hexagonal molybdenum phosphide (MoP) (P-6m2), Pd diffusing by the vacancy mechanism, substituting for P, as a complex with a vacant P site | DFT (r2SCAN) | Q_Bader(Pd), lowest-energy state: -0.65 e | Pd magnetic moment in the lowest-energy configuration: 0 μ_B | ground-state relaxation volume: 0.0 Å3 | shortest Pd-Mo distance in the lowest-energy state: 2.55 angstrom | shortest Pd-P distance in the lowest-energy state: 3.07 angstrom
pristine palladium (111) substrate, surface Pd atom (bonded to 9 Pd, and to C of the adsorbate; 0.2 Å above the adsorbate-free surface's top heavy atom) beside intact adsorbed Mo(CO)6, adsorbate coverage of 0.95 per nm² | r2SCAN on r2SCAN+rVV10 geometries (remark: at best metastable, as a reacted form is lower) | Pd Bader charge (ground state): 0.06 e | Pd Bader charge (core-hole state, incl. hole charge): 0.25 e
interstitial Pd in amorphous Ru50Zr50, seeded in the largest open-volume sites and relaxed, site-averaged | DFT (r2SCAN) (remark: a learned potential made the glass) | net Bader charge on Pd at the saddle point of the lowest-barrier jump: -1.08 e | volume assigned to palladium by Bader partitioning at the transition state of the lowest-activation-energy hop: 20.9 Å3 | Pd magmom at the transition state of the easiest hop: 0 μ_B | minimum Pd–neighbour separation at the saddle point of the most facile hop: 2.56 angstrom
cubic tungsten mononitride (WN) (Pm-3m), Pd replacing N (Pd_{N}) | DFT (r2SCAN) | q_Bader(Pd): -0.41 e | Pd site moment, m(Pd): 0 μ_B | Ω_rel: 9.4 Å3 | shortest palladium-nitrogen distance: 2.33 angstrom | shortest palladium-tungsten distance: 2.53 angstrom
cubic zirconium carbide (ZrC) (Fm-3m), Pd diffusing by the vacancy mechanism, substituting for C, as a complex with a vacant C site | DFT (r2SCAN) | Bader atomic charge of palladium in the transition-state configuration: -1.05 e | transition-state palladium magnetic moment: 0 μ_B | V_rel (saddle point): 21.4 Å3 | shortest Pd-C interatomic distance at the saddle point: 2.18 angstrom | shortest Pd-Zr interatomic distance at the saddle point: 2.52 angstrom
hexagonal tantalum diboride (TaB2) (P6/mmm), Pd_{i} migration | DFT (r2SCAN) | Bader atomic charge of palladium in the transition-state configuration: -0.63 e | transition-state palladium magnetic moment: 0 μ_B | V_rel (saddle point): 27.0 Å3 | shortest Pd-B interatomic distance at the saddle point: 2.04 angstrom | shortest Pd-Ta interatomic distance at the saddle point: 2.24 angstrom